DFT results

formula & system & theory & Δz(GeHCl$_{2}$, t = 27.19 fs) [Å] & Δz(GeHCl$_{2}$, t = 55.79 fs) [Å] & Δz(GeHCl$_{2}$, t = 90.99 fs) [Å] & Δz(GeHCl$_{2}$, t = 139.39 fs) [Å] & Δz(GeHCl$_{2}$, t = 229.59 fs) [Å] \\
\hline
pristine Ge(100) in the p(2×2) buckled-dimer reconstruction after an uptake of 6.3 HCl nm⁻² & recoil ejection of GeHCl2 from the surface, 3.146 eV of recoil energy imparted along the outward normal to the entire GeHCl$_{2}$ moiety, attached via 1 Ge–Ge bond with its Ge lying 1.80 Å beneath the topmost atom, 1.28 nm² simulation cell, 0 K, single run & r2SCAN molecular dynamics & 0.540 & 1.03 & 1.53 & 2.01 & 2.50 \\